First-principles data

W$_{2}$N in P6$_{3}$/mmc
functional: DFT-r2SCAN
shear elastic modulus: 141 GPa
modulus of elasticity in tension: 376 GPa
measured: W2N (fcc, Fm-3m): Young's modulus 388 GPa (N-deficient film, residual compressive stress 1.78 GPa)

LiCu4O8 in C2/m, (010) surface
functional: DFT-r2SCAN
E$_{vac}$ − E$_{F}$: 6.37 eV

Y$_{2}$WO$_{6}$ in C2/c
functional: DFT-HSE06
calculated band gap: 4.07 eV

Cs2K3Li3BaMgNi2As4S4 in P-1
functional: r2SCANh
total magnetic moment per atom: 0.00 μB per atom